DFT results

Q: What does rSCAN give for MnSe (manganese selenide) in P6_3/mmc, no. 194 (under biaxial strain of +3.6% in the (11-20) plane) (remark: not the ground state)?
A: The electronic density of states near the Fermi level (within about 0.2 eV) is 0.496 states/eV per atom, the mean Fermi velocity ⟨vF⟩ is 3.785 10⁵ m/s, the spin polarisation of the electronic states near the Fermi level is 23.84 % and the highest spin moment of any atom is 4.293 μ_B.